DFT-r2SCAN predicts that PbHgTeSe (Cm) has a calculated band gap of 0.98 eV.
MACE-MPA-0 (machine-learned potential) predicts that InAu2Sb (Pm) (-0.75% uniaxial strain along [010]) has a minimum optical phonon frequency ω_min at the Γ point (imaginary modes negative) of 31.81 1/cm.
vdW-DF-cx predicts that In₂AsPSe₆Te₂ (P1, No. 1) (remark: doubtful: it includes the strain energy of another functional's geometry) has a formation enthalpy of -0.11 eV/atom.
SevenNet-l3i5 (machine-learned potential) gives ordered Ba₀.₅Sr₀.₅Cl₂ (R3̄m, No. 166) a formation enthalpy of -2.56 eV/atom.